Computed values

Fe$_4$Co$_3$Ni (Pmmm), neutral antisite nickel on the iron sublattice (next to 4 Co and 4 Ni), periodic cell with 32 atoms
functional: BEEF-vdW
electronic density of states near the Fermi level (within about 0.4 eV): 0.897 states/eV per atom
spin polarization near the Fermi level: -69.14 %
net spin magnetisation per cell: 64.48 Bohr magnetons
largest atomic spin magnetic moment: 2.741 Bohr magnetons

BeAgVO$_4$ (I$\bar{4}$), neutral interstitial beryllium, periodic cell with 35 atoms
functional: PBEsol+DMFT
max. long-lived d moment (PM state): 1.006 Bohr magnetons
maximum short-time (τ = 0) d-shell moment: 1.602 Bohr magnetons

In$_4$Sn$_5$ (I4/mmm)
functional: HSE
remark: doubtful
electronic density of states near the Fermi level (within about 0.4 eV): 0.410 states/eV per atom

MnFeCu$_4$Ga$_6$ (I4/mmm)
functional: r²SCAN
remark: doubtful
maximum zone-centre vibrational frequency of the computational cell: 239.3 cm-1

ordered PtS$_{0.25}$Se$_{1.75}$ (P3m1), neutral interstitial lithium atom, 36-atom supercell, referenced to the pure elements
functional: BEEF-vdW
remark: doubtful: it includes the strain energy of another functional's geometry
E$_f$: -0.8 eV

(11$\bar{2}$0) Ru$_2$CoNi$_2$Al$_3$ surface (R3m), 6.1 Å thick film
functional: r2SCAN+rVV10
electronic density of states near the Fermi level (within about 0.2 eV): 0.525 states/eV per atom
spin polarization near the Fermi level: -20.46 %
largest atomic spin magnetic moment: 2.234 Bohr magnetons

MnNi$_{14}$As (P4/mmm), neutral interstitial oxygen atom, 32-atom supercell, referenced to the pure elements
functional: GGA-PBEsol
E$_f$: 0.7 eV

Mo$_3$S$_2$Se$_3$Te (Cm), atomically thin sheet, 1-layer-thick film
functional: rVV10
remark: doubtful
hole effective mass m$_h$* harmonically averaged over directions: 0.754 m0

ditantalum silicide (I4/mcm), substitutional zinc impurity at the tantalum site, site fraction 1/16
functional: GGA-PBEsol
electronic density of states near the Fermi level (within about 0.4 eV): 0.560 states/eV per atom

Sn2Si5C6Ge (Cm)
functional: LDA
remark: doubtful: it includes the strain energy of another functional's geometry
formation energy from the elements: 0.2 eV atom⁻¹

orthorhombic platinum monogermanide
functional: WC
electronic density of states near the Fermi level (within about 0.2 eV): 0.254 states/eV per atom

cubic double perovskite strontium aluminum tantalate, substitutional zinc impurity at the tantalum site, site fraction 1/4
functional: DD-RSH-CAM
theoretical maximum gap around the Fermi energy: 5.212 eV
theoretical electronic gap between occupied and empty levels: 0.946 eV
largest atomic spin magnetic moment: 0.474 Bohr magnetons